Computed values

We ran HSEsol on the zinc–hydrogen complex (Zn_Al–H_i) in AlN (aluminum nitride) (in its lowest form at each charge) (remark: not checked against measurements) and found that its lowest principal value of the elastic dipole (positive if it expands the crystal) (charge +1, Fermi level at the valence band top) is 2.8 eV, its middle principal value of the elastic dipole (positive if it expands the crystal) (charge +1, Fermi level at the valence band top) is 8.9 eV and its highest principal value of the elastic dipole (positive if it expands the crystal) (charge +1, Fermi level at the valence band top) is 20.1 eV. We ran HSE on rhodium at the hafnium position in HfZrO4 (HZO) (Pc, #7) (an ordered alloy, in its lowest form at each charge) (remark: not checked against measurements) and found that its lowest principal value of the elastic dipole (positive if it expands the crystal) (charge -1, Fermi level at the valence band top) is -1.9 eV, its middle principal value of the elastic dipole (positive if it expands the crystal) (charge -1, Fermi level at the valence band top) is 0.0 eV and its highest principal value of the elastic dipole (positive if it expands the crystal) (charge -1, Fermi level at the valence band top) is 6.8 eV.